[the Wannier-Mott model (on r²SCAN's masses and permittivity)] ordered Mg0.5Cd0.5Se (space group I-42d) (remark: by the Wannier-Mott model): computed exciton binding energy included in the optical gap = 0.06 eV